Computed values

According to PBEsol, a neutral missing Li atom in NaLiAsPN4 [I-4] (supercell of 32 atoms) has an average nearest-neighbor outward relaxation at the defect site of 0.081 Å and a max. displacement of host atoms of 0.088 Å.